First-principles data

We ran phonons alone in PBEsol, at 300 K on L12 LuAl₃ (space group Pm3̄m) and found that its electronic mean free path ℓ at T = 300 K is 18.6 nm.
We ran phonons alone in PBEsol, at 300 K on CsThAu₄ (space group P6/mmm) and found that its electronic mean free path ℓ at T = 300 K is 9.1 nm.
We ran phonons alone in PBEsol, at 300 K on Nb3GaC2 (space group R3m) and found that its electronic mean free path ℓ at T = 300 K is 6.1 nm.
When CaRu₂Si₂ (space group I4/mmm) is calculated with phonons alone in PBEsol, at 300 K, the electronic mean free path ℓ at T = 300 K is 14.1 nm.